* monoclinic hafnium oxide in P21/c, complex formed by carbon incorporated on the oxygen sublattice and indium incorporated on the hafnium sublattice, charge 0, spin 1/2, on the O site with 3 Hf at a mean 2.08 Å, about C1 symmetry, nucleus: O with 4 Hf at 2.12 to 2.26 Å, 2.64 Å from the atom with the most spin: HSE06 Fermi contact hyperfine coupling a_iso of ¹⁷O -11.4 MHz, ¹⁷O anisotropic HFCC A_aniso (A∥ = A_iso + 2A_aniso) -3.11 MHz, ¹⁷O quadrupolar coupling constant CQ -0.86 MHz, quadrupole asymmetry parameter 0.46, N↑ − N↓ in the atom's Voronoi cell 0.022 electrons, s-projected spin magnetization within the atom's PAW sphere 0.001 electrons
* α-Al2O3 in R-3c, C on O's site next to Y on Al's site, charge -1, spin 1/2, about C1 symmetry, nucleus: O with 4 Al at 1.85 to 1.96 Å, 2.65 Å from the atom with the most spin: HSE06 Fermi contact hyperfine coupling a_iso of ¹⁷O -23.8 MHz, ¹⁷O anisotropic HFCC A_aniso (A∥ = A_iso + 2A_aniso) -4.28 MHz, ¹⁷O quadrupolar coupling constant CQ 2.11 MHz, quadrupole asymmetry parameter 0.48, N↑ − N↓ in the atom's Voronoi cell 0.029 electrons, s-projected spin magnetization within the atom's PAW sphere 0.003 electrons